1. a-(TiO2)0.642(ZrO2)0.249(Al2O3)0.036(SiO2)0.073: r2SCAN with HSE06's shift (remark: a learned potential made the glass) calculated optical band gap Eg from the Tauc plot 4.18 eV, index of refraction (n) for 633 nm light 2.242
2. a-SiO1.505N0.33: r2SCAN with HSE06's shift (remark: a learned potential made the glass) calculated optical band gap Eg from the Tauc plot 6.03 eV, index of refraction (n) for 633 nm light 1.572
3. amorphous Hf65Ba35 oxynitride with 31% N: r2SCAN with HSE06's shift (remark: a learned potential made the glass) calculated optical band gap Eg from the Tauc plot 3.57 eV, index of refraction (n) for 633 nm light 2.145
4. a-(HfO2)0.28(ZnO)0.14(TeO2)0.58: r2SCAN with HSE06's shift (remark: a learned potential made the glass) calculated optical band gap Eg from the Tauc plot 3.90 eV, index of refraction (n) for 633 nm light 2.052
5. a-(HfO2)0.857(Sc2O3)0.143: r2SCAN with HSE06's shift (remark: a learned potential made the glass) calculated optical band gap Eg from the Tauc plot 5.42 eV, index of refraction (n) for 633 nm light 2.086
6. a-(PbO)0.503(La2O3)0.17(TeO2)0.327: r2SCAN with HSE06's shift (remark: a learned potential made the glass) calculated optical band gap Eg from the Tauc plot 3.04 eV, index of refraction (n) for 633 nm light 2.140
7. a-(SiO2)0.543(Bi2O3)0.087(TeO2)0.37: r2SCAN with HSE06's shift (remark: a learned potential made the glass) calculated optical band gap Eg from the Tauc plot 4.01 eV, index of refraction (n) for 633 nm light 1.887
8. a-(GeO2)0.51(TiO2)0.49: r2SCAN with HSE06's shift (remark: a learned potential made the glass) calculated optical band gap Eg from the Tauc plot 4.51 eV, index of refraction (n) for 633 nm light 1.944
9. a-Ge21As21Se30S28: r2SCAN with HSE06's shift (remark: a learned potential made the glass; this method failed a lab check: Tauc gap, between like materials) calculated optical band gap Eg from the Tauc plot 1.89 eV
10. a-Si0.58B0.28Zr0.14O1.671N0.126: r2SCAN with HSE06's shift (remark: a learned potential made the glass) calculated optical band gap Eg from the Tauc plot 5.51 eV, index of refraction (n) for 633 nm light 1.597
11. a-La0.8Mg0.12Sr0.08O1.278N0.082: r2SCAN with HSE06's shift (remark: a learned potential made the glass) calculated optical band gap Eg from the Tauc plot 3.38 eV, index of refraction (n) for 633 nm light 2.099
12. a-(HfO2)0.889(Ta2O5)0.083(La2O3)0.028: r2SCAN with HSE06's shift (remark: a learned potential made the glass) calculated optical band gap Eg from the Tauc plot 5.11 eV, index of refraction (n) for 633 nm light 2.099